DFT results

| compound | space group | system | functional | remark | result |
|---|---|---|---|---|---|
| CeNi9Si2 | I41/amd | Co substituting for Ni (12-fold site), 1 in 18 | rMS-RPBEl | - | N(E) within ~0.4 eV of E$_{F}$ 1.103 states/eV per atom |
| (10$\bar{1}$0) BRbS$_{2}$ surface | R$\bar{3}$c | 7.6-Å-thick slab | HISS+SOC | doubtful: it includes the strain energy of another functional's geometry | surface energy per unit area 0.3 J/m^2 |
| (010) MgTe$_{3}$Zn$_{2}$ surface | Cc | 6.6-Å-thick slab | GGA-PBEsol | - | conduction band minimum below the vacuum level 3.5 eV |
| Bi$_{2}$Ni$_{3}$Te$_{2}$ | - | slab model of the (001) surface, film thickness ~12 Å, plane indexed on the ordered lattice, Sb replacing the outermost Bi atoms | GGA-PBEsol | - | ⟨d$_{NN}$⟩ 2.551 angstrom; out-of-plane distance between the outermost atoms 8.842 angstrom; nearest-neighbor distance between a substituted site and the rest of the film 2.617 angstrom |
| YSc4Ir5 | P4/mmm | (101) surface, 9.5 Å film | N12 | doubtful: it includes the strain energy of another functional's geometry | surface energy per unit area 2.4 J/m^2 |
| Al$_{3}$CuNi$_{3}$ | R3m | - | EAM (force field) | doubtful: it relaxed to a cell whose proportions differ from the given one's by over 8% | elastic stiffness coefficient c$_{44}$ 30.23 GPa; Poisson's ratio (Voigt–Reuss–Hill average) 0.306; polycrystalline longitudinal sound velocity 4.380 km/s; polycrystalline shear wave velocity 2.314 km/s; elastic-constant Debye temperature T$_{D}$ 324.0 K |
| palmierite-type Ba$_{3}$Nb$_{2}$O$_{8}$ | R$\bar{3}$m | Lu substituting for Ba (6-fold site), 1 of 12 replaced | GGA-PBEsol | doubtful | net spin magnetic moment per cell 0.417 μB; largest atomic spin magnetic moment 0.015 μB |
| (001) TaV$_{5}$W$_{6}$ surface | Immm | 19.6-Å-thick slab | r²SCAN | - | surface energy per unit area 3.2 J/m^2 |
| CuO2F2 | C2/m | Sn substituting for Cu, 25% Sn | r2SCAN+D3(BJ) | - | average distance from the impurity site to the 4 nearest atoms 1.952 angstrom; relative change in volume per atom 8.237 % |
| Al$_{9}$Ca$_{2}$Y | R$\bar{3}$m | neutral Ca antisite on the Al site (site 2 of 3), 48 atoms per supercell, pure elements as reference | r²SCAN | doubtful | formation energy E$_{f}$ 1.1 eV |
| RuIr3 | P63/mmc | (10-11) surface, 9.6 Å film | r²SCAN | - | N(E) within ~0.2 eV of E$_{F}$ 1.125 states/eV per atom |
| (101) Ge$_{2}$Hf$_{3}$ surface | P4/mbm | 6.5-Å-thick slab | optB88-vdW | - | electron work function 3.9 eV |